{"compound": "rhombohedral InTlNP", "space_group": "R3m", "system": "under an applied pressure of 3 GPa", "method": "DFT-PBEsol", "cell volume per atom [Å³ per atom]": 20.2}